compound; space group; system; method; work function [eV]
Ca₂RhZn₃(02-21) slab; R-3m; -; r2SCAN; 3.04
ThCr2Si2-type SrPd₂Sb₂(116) slab; -; -; r2SCAN; 3.86
Nb₃SiC(150) slab; Cmcm; -; r2SCAN; 4.03
Ti5N2; C2/c; (31-1) surface; PBEsol; 3.14
LaAgSi₂(021) slab; Cmcm; -; r2SCAN; 2.62
ThCr₂Si₂C(001) slab; P4/mmm; -; r2SCAN; 2.88
CaIrIn₂(010) slab; Cmcm; -; r2SCAN; 2.77
Pd2Ge; I4/mmm; (112) surface; r2SCAN; 4.72
Hf4Zn2O; C2/m; (31-1) surface; r2SCAN; 4.01
Ti2Mn3Ge; P63/mmc; (11-20) surface; r2SCAN; 3.96
ThTaC2; Pnma; (101) surface; r2SCAN; 2.45
NdIr₂(311) slab; Fd-3m; -; r2SCAN; 3.72
Hf₂O(101) slab; Pnnm; -; r2SCAN; 3.47
PtBiSb(100) slab; P2₁3; -; PBEsol; 4.40
Sc₄HfN₄(10-14) slab; R-3m; -; r2SCAN; 2.72
SrHf₃N₄(01-15) slab; R-3m; -; r2SCAN; 2.78